1. Ca4Al6WO16 (I-43m): HSE06, corrected for spin-orbit coupling calculated Eg 5.54 eV